1. amorphous phase of In-Ga-Zn-O with 3:1:1 cation stoichiometry, O atom (neighbours Ga at 1.84 Å (which has 4 O), Ga at 1.85 Å (3 O), Zn at 1.94 Å (4 O); 5.02 Å from the defect) at an O vacancy holding one H (charge 0; as H on metal; the missing O was bonded to 2 In and 2 Zn; nearest metals Zn at 1.8 Å, In at 2.1 Å, Zn at 2.5 Å, In at 2.5 Å and Zn at 3.7 Å): DFT-r2SCAN (remark: not checked against measurements; a learned potential made the glass; it may ionize in a larger cell; this form is never the stable one in HSE06) one-third of the trace of the ¹⁷O hyperfine tensor -92.0 MHz, smallest-magnitude principal value of the ¹⁷O hyperfine tensor -83.0 MHz, intermediate-magnitude principal value of the ¹⁷O hyperfine tensor -84.0 MHz, largest-magnitude principal value of the ¹⁷O hyperfine tensor -108 MHz
2. amorphous In-Ga-O with In:Ga = 1:2, O atom (neighbours In at 2.04 Å (which has 4 O), In at 2.11 Å (4 O), In at 2.24 Å (6 O); 3.38 Å from the defect) at an O vacancy holding one H (charge 0; as H on metal; the missing O was bonded to 1 In and 2 Ga; nearest metals Ga at 1.8 Å, In at 2.2 Å, Ga at 2.3 Å, Ga at 3.3 Å and Ga at 3.7 Å): LAK on r²SCAN geometries (remark: not checked against measurements; a learned potential made the glass; this form is never the stable one in HSE06) one-third of the trace of the ¹⁷O hyperfine tensor -73.0 MHz, smallest-magnitude principal value of the ¹⁷O hyperfine tensor -55.0 MHz, intermediate-magnitude principal value of the ¹⁷O hyperfine tensor -56.0 MHz, largest-magnitude principal value of the ¹⁷O hyperfine tensor -110 MHz